DFT results

- Al4Cu2Ni3Pt [P3m1, #156], (10-10) in-plane biaxial strain of +1%, no out-of-plane cell relaxation: EAM (force field) strain energy 1.689 meV per atom, mean in-plane stress (negative in compression) 1.808 GPa
- α-Ti [P63/mmc], +1.8% shear strain between [0001] and [1-100]: MEAM (force field) strain energy 0.750 meV per atom, shear stress 0.757 GPa